Calculated properties

amorphous InGaZnO4, O atom (neighbours Ga at 1.82 Å (which has 4 O), Ga at 1.84 Å (4 O), Zn at 2.05 Å (6 O); 2.88 Å from the defect) at an O vacancy (charge 0; the missing O was bonded to 2 Ga and 1 Zn; nearest metals Ga at 1.1 Å, Zn at 2.1 Å, Ga at 2.8 Å, Ga at 3.0 Å and Ga at 3.2 Å) / r²SCAN with a full core hole (remark: such values missed their lab check; a learned potential made the glass) / shift in the O K-edge absorption threshold with respect to the same atom without the defect -0.67 eV / shift of the intensity-weighted mean energy of the O K-edge absorption vs. the same atom with the defect absent -0.52 eV